First-principles data

monoclinic HfO2 (P21/c, #14), Cu_i-Al_Hf pair, in its lowest form at each charge by HSE06 (remark: the supercell may bias an open shell's anisotropy; not checked against measurements) -> change in formation energy at a hydrostatic volume change of -1.5% (charge +1, Fermi level at the valence band top) 6 meV, change in formation energy at a hydrostatic volume change of +1.5% (charge +1, Fermi level at the valence band top) -16 meV, change in formation energy at -2% biaxial strain in the (001) plane (charge +1, Fermi level at the valence band top) -203 meV, change in formation energy at +2% biaxial strain in the (001) plane (charge +1, Fermi level at the valence band top) 30 meV, change in formation energy at -1% strain under uniaxial stress along [100] (charge +1, Fermi level at the valence band top) -24 meV, change in formation energy at +1% strain under uniaxial stress along [100] (charge +1, Fermi level at the valence band top) 18 meV
4H-SiC (P63mc), vanadium (V, which isn't a vacancy) on Si's site next to interstitial H, in its lowest form at each charge by HSE06 (remark: not checked against measurements) -> change in formation energy at a hydrostatic volume change of -1.5% (charge 0) 171 meV, change in formation energy at a hydrostatic volume change of +1.5% (charge 0) -171 meV, change in formation energy at -2% biaxial strain in the (001) plane (charge 0) 497 meV, change in formation energy at +2% biaxial strain in the (001) plane (charge 0) -503 meV, change in formation energy at -1% strain under uniaxial stress along [100] in the most favourable orientation (charge 0) 93 meV, change in formation energy at +1% strain under uniaxial stress along [100] in the most favourable orientation (charge 0) -110 meV
fcc Co, Sn_Co center by RPBE (remark: this method missed its lab check) -> change in formation energy at a hydrostatic volume change of -1.5% 163 meV, change in formation energy at a hydrostatic volume change of +1.5% -156 meV, change in formation energy at -2% biaxial strain in the (111) plane 328 meV, change in formation energy at +2% biaxial strain in the (111) plane -289 meV, change in formation energy at -1% strain under uniaxial stress along [100] 29 meV, change in formation energy at +1% strain under uniaxial stress along [100] -28 meV
diamond cubic Si (Fd-3m), In on Si's site next to In on Si's site, in its lowest form at each charge by HSE06 -> change in formation energy at a hydrostatic volume change of -1.5% (charge 0) 213 meV, change in formation energy at a hydrostatic volume change of +1.5% (charge 0) -210 meV, change in formation energy at -2% biaxial strain in the (001) plane in the most favourable orientation (charge 0) 290 meV, change in formation energy at +2% biaxial strain in the (001) plane in the most favourable orientation (charge 0) -399 meV, change in formation energy at -1% strain under uniaxial stress along [110] in the most favourable orientation (charge 0) 14 meV, change in formation energy at +1% strain under uniaxial stress along [110] in the most favourable orientation (charge 0) -137 meV